Simulation summary

HSE06+D3 run on C4H5F3O3 (space group P-1), at 6 GPa finished: length of lattice vector a = 5.562 Å, b lattice parameter = 5.600 Å, lattice constant c = 8.714 Å, mass density = 2.240 g/cm3, average nearest-neighbor distance ⟨dNN⟩ = 1.168 Å
DFT-HSE06 run on O4 Rb2 Te1 (space group I4/mmm) finished: me* = 0.71 mₑ
DFT-HSE06 run on Ba2 Bi1 Li2 P1 (space group P-6m2) (remark: doubtful) finished: me* = 0.38 mₑ
DFT-r2SCAN run on Bi12 Hf1 O20 (space group I23), +1.2% biaxial strain in the (001) plane finished: me* = 0.56 mₑ